{"formula": "Rh2W3Ta", "sg": "Cmmm, No. 65", "xc": "r²SCAN", "volume [Å³ per atom]": 15.4}
{"formula": "CaNaP", "sg": "P-62m, No. 189", "xc": "GGA-PBEsol", "volume [Å³ per atom]": 22.2}
{"formula": "Li2TeI6", "sg": "P-31m, No. 162", "xc": "r2SCAN+rVV10", "remark": "doubtful", "mean electron mass [electron masses]": 0.60}
{"formula": "CoCsO2", "sg": "P4/nmm, No. 129", "xc": "r2SCAN+rVV10", "remark": "not the ground state; doubtful: it relaxed to a cell whose proportions differ from the given one's by over 8%", "net moment [μB per atom]": 1.00}
{"formula": "LaBiInS4Cl", "sg": "Cm", "xc": "WC", "energy of mixing from Bi2InS4Cl and La2InS4Cl in the C2/m structure [meV/atom]": -10.10}
{"formula": "NbScCa2O6", "sg": "Fm-3m, No. 225", "xc": "N12", "remark": "without LO-TO splitting", "top optical phonon [cm⁻¹]": 899}
{"formula": "Cd3SeTe2", "sg": "P3m1, No. 156", "xc": "sX-LDA", "calculated band gap [eV]": 0.80}
{"formula": "ordered ZnYCuAs1.5P0.5", "sg": "Cm, No. 8", "xc": "GGA-PBEsol", "shear modulus (Hill average) [GPa]": 31.05, "Young's modulus (Hill average) [GPa]": 83.77, "Poisson's ratio (Hill average)": 0.349, "longitudinal speed of sound in a polycrystal [km/s]": 4.637, "transverse speed of sound in a polycrystal [km/s]": 2.234, "elastic Debye temperature [K]": 282.9}